At the DFT (r2SCAN) level, TlPbI3 in Pnma shows a me* of 0.35 m0. At the WC level, HfZrSn2O8 in P422 shows a me* of 0.45 m0. According to DFT (PBEsol), RbKC2 in P-1 has a me* of 1.64 m0. At the GLLB-SC level, MgCd5Se6 in C222 shows a me* of 0.13 m0.